DFT results

Formula & Symmetry & System & Functional & Work function [eV] \\
\hline
Pt3 Th1(110) slab & Pm$\bar{3}$m, cubic & - & r²SCAN & 4.20 \\
DyPtAu & I4mm & (110) surface & r²SCAN & 3.68 \\
C1 N3 Ti6(10$\bar{1}$) slab & P2$_1$/m, monoclinic & - & r²SCAN & 3.35 \\
Fe1 Mn2 Ru1(100) slab & I4/mmm, tetragonal & - & r²SCAN & 4.20 \\
Co2 Rh1(213) slab & I4/mmm, tetragonal & - & r²SCAN & 4.60 \\
ZrMn2Ru3 & P-3m1 & (01-11) surface & r²SCAN & 3.99 \\
Au1 Zn1(210) slab & P2$_1$3, cubic & - & r²SCAN & 4.42 \\
V2CrAl & F-43m & (210) surface & r²SCAN & 4.07 \\
Cu3HgS8 & C2/m & (111) surface & r²SCAN+rVV10 & 5.16 \\
L21 Ni$_2$FeGa(331) slab & - & - & r²SCAN & 4.41 \\
C3 Hf2 V2(31$\bar{1}$) slab & C2/m, monoclinic & - & r²SCAN & 3.93 \\
Al4 Lu1 Mn2(321) slab & I4/mmm, tetragonal & - & r²SCAN & 3.90 \\
Mn1 Mo3(112) slab & P4/mmm, tetragonal & - & r²SCAN & 3.97 \\
Mn7W2N9 & C2 & (001) surface & r²SCAN & 3.96 \\
Fe2 Si1 V1(331) slab & Fm$\bar{3}$m, cubic & - & r²SCAN & 4.06 \\
Fe2 Nb1(210) slab & Fd$\bar{3}$m, cubic & - & r²SCAN+rVV10 & 4.02 \\
Cr2 S1 Te2(101) slab & Pbcn, orthorhombic & - & r²SCAN+rVV10 & 4.94 \\
Ge1 Nb1 Ni1(012) slab & Pnma, orthorhombic & non-spin-polarized & r²SCAN & 4.40 \\
W5Si3-type Cr$_5$Si$_3$(112) slab & - & - & r²SCAN & 4.08 \\
As4 Cr1 V3 Zr4(110) slab & P2$_1$/m, monoclinic & - & r²SCAN & 3.71 \\
Al1 Mo3 N6 Ti1(0001) slab & P6$_3$22, hexagonal & - & PBEsol & 3.54 \\
Cu4TeSe5 & Pmmn & (100) surface & r²SCAN & 5.31 \\
Co2Ga3 & P-3m1 & (11-20) surface & r²SCAN & 4.53 \\
SrPtAl & P-6m2 & (0001) surface & r²SCAN & 2.04 \\
SrTh2H6 & P-3m1 & (0001) surface & r²SCAN & 3.15 \\
N2 Se1 Ti2(0001) slab & P6$_3$/mmc, hexagonal & - & r²SCAN & 5.94 \\
Fe3 Mn1 V4(112) slab & P4/mmm, tetragonal & - & r²SCAN & 3.91 \\
Au3 Bi1 La3 Pt2(30$\bar{3}$2) slab & P$\bar{6}$2m, hexagonal & - & PBEsol & 3.24 \\
As1 C1 Cr1 Sc1(21$\bar{3}$0) slab & P6$_3$mc, hexagonal & - & r²SCAN & 4.10 \\
VAs & P63/mmc & (110) surface & r²SCAN+rVV10 & 5.08 \\
C1 Mn1 Mo1(011) slab & P2$_1$/c, monoclinic & - & r²SCAN & 4.12 \\
Co3 Mn2 Ni1 Si3(11$\bar{2}$2) slab & P6$_3$/mcm, hexagonal & - & r²SCAN & 4.54 \\